DFT results

Q: What does r²SCAN give for Cs3O4Sb (I-43m)?
A: The magnetization M is 0.00 Bohr magnetons per atom.